Q: What does ωB97M-V//ωB97X-D3(BJ) give for the gas-phase ion-pair formation e⁻ + SiCpMe → SiMe⁺ + Cp⁻ + e⁻ (remark: not checked against measurements)?
A: The 0 K thermochemical limit for the reaction is 8.07 eV.

Q: What does ωB97M-V//ωB97X-D3(BJ) give for the gas-phase ion-pair formation e⁻ + Al(NMe3) → Al⁻ + NMe3⁺ + e⁻ (remark: not checked against measurements)?
A: The 0 K thermochemical limit for the reaction is 7.97 eV.